## (101) surface of α-cristobalite SiO$_2$ with 4.9 Q³ silanols/nm², band of the rock of CH3 bonded to C (the higher in wavenumber of 2 such; 2 modes per cell) at the reacting site after the step O-H* + Hf(MeCp)2Me(OMe) → O-Hf(MeCp)2Me* + MeOH, cell covering 1.6 square nanometres
r²SCAN+rVV10 results
remark: such values missed their lab check in r2SCAN+rVV10; the product may have lower forms
harmonic wavenumber (intensity-weighted mean): 1045 cm-1
harmonic wavenumber with D in place of H: 858 cm-1

## V_O + H near the interface of a-SiO$_2$ on a-InGaZnO$_4$, d$_{int}$ = 1.5 Å (in a-SiO$_2$, from interface #2)
HISS results
remark: one site in one model; shallow levels aren't counted; the passivant doesn't stay bonded at the defect; includes a wider rearrangement of the stack
stable charge across the gap of amorphous InGaZnO4: 3 e

## amorphous In-Ga-Zn oxide (In:Ga:Zn = 2:1:3), Zn atom (bonded to 4 O; 3.90 Å from the defect) at interstitial H (charge -1; as H on metal; nearest metals Ga at 1.6 Å, In at 1.9 Å, Zn at 2.7 Å, Zn at 3.0 Å and Ga at 3.2 Å)
LAK on r²SCAN geometries results
remark: such values missed their lab check; a learned potential made the glass; usually not the lowest form at this charge
quadrupole coupling C_Q of ⁶⁷Zn: -20.2 MHz

## O at an interstitial site in amorphous In-Ga-Zn oxide (In:Ga:Zn = 1:1:4 at. ratio), averaged over sites
HISS results
remark: a learned potential made the glass; not checked against measurements; it may sooner change its charge at some sites; a lower hop is often missed
lowest single-hop barrier (charge -2, the spare oxide ion moves on): 0.68 eV

## reaction AlH(iPr-amd)* → Al(iPr-amd)* + H* on Al-terminated NiAl(100), iPr-amd: N,N'-diisopropylacetamidinate
RPBE//rev-vdW-DF2 results
activation barrier from the adsorbed reactant: 1.04 eV

## shorted metal-ferroelectric-metal structure of Pca2_1 Hf$_{0.5}$Zr$_{0.5}$O$_2$(001) with Ta-terminated TaN(111) as top and bottom electrodes, 8 cation planes thick, ordered alloy, rock-salt TaN strained to fit the film, abrupt single-domain model, polarization counted from cubic fluorite, with 1/2 O added and 1/2 H added for each outermost cation at its top interface, polarized away from the top interface
LDA on r²SCAN+rVV10 geometries results
remark: not checked against measurements; an electrode reconstructed; a band edge may be pinned at the Fermi level; an electrode reconstructed in the reference capacitor
shift of the top interface's electron barrier from the stoichiometric interface's: -0.61 eV

## elementary reaction Si$_3$H$_8$* → SiH$_3$SiHSiH$_3$* + H* on the Si-terminated (111) surface of C54-phase TiSi$_2$ at a preadsorbed Br coverage of 8.8 nm⁻², 1.36 nm² of surface per periodic cell
harmonic transition-state theory on rev-vdW-DF2 results
remark: this method missed its lab check on clean surfaces' barriers; the layer has a lower arrangement that the search missed; the surface itself rearranges; counts from the reactant's rearranged layer; the top may be too high, as its layer is in a higher form than the reactant's; the search may have missed a lower arrangement of the layer; may include a further rebuilding of the surface; the layer is metastable
log10 of the reaction probability per collision from the gas (300 °C, if the layer doesn't block it): -19.5

## fluorinated (-111) surface of monoclinic HfO$_2$ with 18.3 F atoms per nm², Zr atom (bonded to 3 N and 5 C, and to F of the surface) of intact adsorbed ZrCp(NMe2)3, adsorption density 0.76 nm⁻²
r²SCAN ΔSCF on r²SCAN+rVV10 geometries results
remark: its lab check passed, but had no case like this; the surface is metastable, as it has a lower form; partly dissociated, with a bond stretched by over 18%; its calibration, in a metal, may not carry over; a bond of the surface opens; less sure for a transition metal in a compound
core-level Zr 3d5/2 binding energy (from the vacuum level of the adsorbate-free surface, calibrated to one measured line): 187.47 eV

## AlH(CH$_3$)$_2$Cl on θ-CuAl$_2$(101), Al/Cu termination
r²SCAN+rVV10//rev-vdW-DF2 results
remark: the same calculation in rev-vdW-DF2 missed its lab check; a bond is so stretched that an adsorbate may be little more than its pieces
formation energy (against Al(s), CH4(g), HCl(g) and H2(g)): -1.47 eV

## AlN (P63mc) at a doping level of 1.3×10²¹ cm⁻³ (2.78% substitution of N by Bi), neutral dopants in a periodic supercell, undoped r2SCAN lattice parameters, without SOC
r2SCAN results
remark: not checked against measurements; other states lie between the host-like edges
computed gap between the doped cell's filled and empty bands (at the sampled k-points): 2.598 eV

## a-In$_2$O$_3$, In atom (bonded to 6 O; to 5 O without the defect; 3.72 Å from the defect) at interstitial H (charge -1; as H on metal; nearest metals In at 1.9 Å, In at 2.0 Å, In at 2.8 Å, In at 3.0 Å and In at 3.3 Å)
HSE06 on r²SCAN geometries results
remark: such values missed their lab check, which had only other elements; a learned potential made the glass; usually not the lowest form at this charge
quadrupole coupling C_Q of ¹¹⁵In: 186 MHz

## ruthenium aluminide (space group Pm-3m), Ca incorporated on the Ru sublattice
optB86b-vdW on r²SCAN geometries results
remark: not checked against measurements
solution energy (against bulk Ca and bulk Ru): 2.17 eV

## silicon, complex of a C substitutional and a Cr interstitial, M$_{tot}$ = 5 μ_B at q = +1, M$_{tot}$ = 4 μ_B at q = 0, metastable state at q = 0
HISS results
remark: the pair isn't bound at some charges; a lower electronic state isn't ruled out; such values missed their lab check
emission width at 0 K (hole capture at charge 0): 0.10 eV

## CH$_3$CH$_2$I* dissociation to CH$_3$CHI* + H* on CO/Ru(0001) with 9.8 CO species/nm², 1.02 nm² of surface per periodic cell
harmonic transition-state theory on RPBE//rev-vdW-DF2 results
remark: any barrier to entering the layer is left out; further bonds break past the saddle
log10 of the reaction probability per collision from the gas (300 °C, if the layer doesn't block it): -21.9

## a-InGaZnO$_4$ (6.9 OH/nm²), band of the Ga-O stretch of O bonded to two Ga and In (one mode per cell) at the reacting site before the step O-GaMe2* + H2O → O-GaMe(OH)* + CH4 (earlier: GaMe3 binds at O-H and loses Me as CH4), cell covering 1.2 square nanometres
rev-vdW-DF2 results
remark: not checked against measurements; one small patch, and a learned potential made the glass
infrared intensity (per cell, field normal to the surface): 15 km/mol

## oxygen interstitial (O_i) in the vicinity of the monolayer MoS$_2$/a-HfO$_2$ interface, 3.7 Å into the amorphous HfO2 from interface 2, bonded to 1 Hf + 1 O at charge +1, bonded to 3 Hf at charge -2, Fermi level at the VBM of monolayer MoS2, against O2 molecules
HSE06+D3(BJ) results
remark: one site in one model; the defect moves or rebonds away from this site; not checked against measurements
formation energy (charge 0): 0.65 eV

## 4H-silicon carbide, Ir interstitial, 4H polytype, charge 0, spin 1/2, about C1 symmetry, nucleus: Si with 4 C at 1.80 to 1.89 Å, 5.38 Å from the atom with the most spin
r²SCAN on HSE06 geometries results
remark: the isotropic part lacks core polarization
isotropic ²⁹Si hyperfine coupling a: -15.3 MHz
axial ²⁹Si hyperfine coupling b (A∥ = a + 2b): -1.43 MHz

## the reaction Rh(CH2CHCHCH2)(Cp)* → Rh(Cp)* + CH2CHCHCH2* on Rh(111) precovered with 7.6 CO per nm², 1.57 nm² cell
optB88-vdW//rev-vdW-DF2 results
remark: the same calculation in rev-vdW-DF2 missed its lab check on clean surfaces' barriers; a lower path may have been missed; DFT didn't follow the whole path
energy of the transition state relative to the gas-phase reactant: -1.50 eV

## gallium antimonide, complex of a Ga vacancy defect and a H interstitial, charge -2, atom: Ga with 4 Sb at 2.63 to 2.69 Å, 4.2 Å from the defect
r2SCAN results
Bader charge of Ga (ground state): 0.28 e
change in the Bader charge of Ga (from the perfect crystal): -0.03 e

## GaN with Si$_3$N$_4$ films on its polar faces, Ga atom (bonded to 4 N at 1.87 to 1.99 Å; 3.0 Å from the defect's centre; 1.4 Å into the GaN from the interface at the N face (000-1) of GaN) at a Si dangling bond (backed by three N) (charge 0; spin moment 1 μB; 1.0 Å into the amorphous Si3N4 from the interface at the N face (000-1) of GaN) in a stack
r²SCAN ΔSCF on HSE06 geometries results
remark: atoms' shifts narrowly missed their lab check; one small model of the interface; the mean of any spin-split line
core-level Ga 2p binding-energy shift (relative to the mean line inside the GaN without the defect): 0.00 eV

## the gas-phase dissociation Ni(CO)3(OH2) → Ni(CO)3 + H2O
CCSD(T)//ωB97X-D3(BJ) results
remark: not checked against measurements; some of this molecule's thresholds have a large triples correction
bond dissociation energy at 0 K: 0.33 eV

## oxygen vacancy in amorphous mixed Ga–Zn oxide, metal ratio Ga:Zn = 1:5, independent structural model 6 with 150 atoms
r2SCAN results
remark: a learned potential made the glass; not checked against measurements
mean energy over all O sites, relative to the most stable form found (charge +2, each only locally relaxed): 1.64 eV

## slab model of the antipolar orthorhombic Pbca Hf$_{0.5}$Zr$_{0.5}$O$_2$ (100) surface (free-standing, 6 cation layers), indexed with a = 10.0 Å, b = 5.2 Å, c = 5.1 Å, alternating Hf/Zr layers, coverage of 1 NH$_3$ per 27 Å² surface cell on each side
HSE06 on r²SCAN+rVV10 geometries results
remark: not checked against measurements; the bare film is only metastable
energy change from the bare film (per NH3 taken up, negative if favorable): -1.353 eV

## sapphire (aluminum oxide), complex of Zn incorporated on the Al sublattice and Zr incorporated on the Al sublattice, charge -1, spin 1/2, about C1 symmetry, nucleus: Al with 6 O at 1.81 to 2.00 Å, 3.29 Å from the atom with the most spin
HSE06 results
remark: the isotropic part lacks core polarization
isotropic ²⁷Al hyperfine coupling a: 15.8 MHz
axial ²⁷Al hyperfine coupling b (A∥ = a + 2b): 0.79 MHz